Computed values

HSE06 run on ordered PbSe0.25S0.75 (R-3m) finished: calculated min. direct gap = 0.78 eV, calculated Eg (with SOC) = 0.26 eV, calculated lowest direct energy gap with spin–orbit effects = 0.26 eV
HSE06 run on Ba2Al2O5 (Imma) finished: calculated min. direct gap = 4.17 eV, calculated Eg (with SOC) = 4.17 eV
HSE06 run on β-K2SO4-type caesium tetrachlorozincate finished: calculated min. direct gap = 6.17 eV, calculated Eg (with SOC) = 6.15 eV
r²SCAN run on LiHoP4O12 (C2/c) (remark: 4f levels left out) finished: calculated min. direct gap = 6.93 eV
HSE06 run on Au(AsF6)2 (P-1) finished: calculated min. direct gap = 3.21 eV, calculated Eg (with SOC) = 3.05 eV
r2SCAN+rVV10 run on C10H16N2O8Pd (P1) finished: calculated min. direct gap = 3.04 eV
HSE06 run on trivanadium heptaoxide (C2/c) finished: calculated min. direct gap = 2.20 eV
HSE06 run on C14H24O2 (P21) finished: calculated min. direct gap = 5.56 eV, calculated Eg (with SOC) = 5.53 eV
HSE06 run on Y3CuO6 (P-1) finished: calculated min. direct gap = 2.51 eV, calculated Eg (with SOC) = 2.26 eV
HSE06 run on melilite-type Ho2Be2SiO7 (remark: 4f levels left out) finished: calculated min. direct gap = 6.92 eV
HSE06 run on C15H15O2RuS (P-1) finished: calculated min. direct gap = 3.24 eV, calculated Eg (with SOC) = 3.18 eV
HSE06 run on BaIn2As2 (P2/m) finished: calculated min. direct gap = 0.69 eV, calculated Eg (with SOC) = 0.68 eV
GW (G₀W₀@r2SCAN) run on BaSi7P10 (P1) finished: calculated min. direct gap = 1.62 eV, VBM quasiparticle weight Z = 0.75, Z(CBM) = 0.79, calculated Eg (with SOC) = 1.51 eV, calculated lowest direct energy gap with spin–orbit effects = 1.62 eV
HSE06 run on ordered Rb0.75K0.25Cl (Pm-3m) finished: calculated min. direct gap = 6.37 eV, calculated Eg (with SOC) = 6.33 eV
HSE06 run on KTl2VO4 (Pmn21) finished: calculated min. direct gap = 2.88 eV, calculated Eg (with SOC) = 2.60 eV, calculated lowest direct energy gap with spin–orbit effects = 2.79 eV
HSE06 run on PbMgSn2Cl8 (P2/m) finished: calculated min. direct gap = 3.78 eV, calculated Eg (with SOC) = 3.21 eV, calculated lowest direct energy gap with spin–orbit effects = 3.21 eV